Simulation summary

formula, symmetry, system, theory, remark, result
Li2CdCl4, "Fd-3m, No. 227", -, PBEsol, -, formation energy -1.55 eV per atom
SnPb3S2Se2, -, two-dimensional crystal, LDA, doubtful: it includes the strain energy of another functional's geometry, enthalpy of mixing from the two-dimensional end members Sn2SSe and Pb2SSe of the same structure type 4.220 meV/atom
lithium metasilicate, "Cmc21, No. 36", "(110)-oriented surface, 9.2 Å thin film", r2SCAN+D4, doubtful: it includes the strain energy of another functional's geometry, E_surf 1.81 J/m2
Ge4SiC, "P3m1, No. 156", "Ga-for-Ge substitution (Ga_Ge) (site 4 of 4), 1 of 16 replaced", GFN1-xTB (tight binding), -, electronic DOS in a window of about ±0.4 eV centered on the Fermi energy 0.190 states/eV per atom
MoGe2, Pnma, "(001) surface, 8.5 Å film", optB86b-vdW, -, electronic DOS in a window of about ±0.2 eV centered on the Fermi energy 0.502 states/eV per atom
MnBi2Te4, -, "neutral Te monovacancy (V_Te) (next to 3 Mn) in a sheet, 28-atom host supercell", PBEsol, doubtful, work function Φ 4.25 eV
CoCu2, Fm-3m, -, PBE, -, lattice parameter a 5.531 Å; mass density 7.301 g/cm³; average nearest-neighbour interatomic distance 2.395 Å; mean Cu–neighbor distance (4 nearest neighbors) 2.395 Å
WSSe, P-3m1, -, PET-OMat-S+D3(BJ) (machine-learned potential), -, formation energy -0.75 eV per atom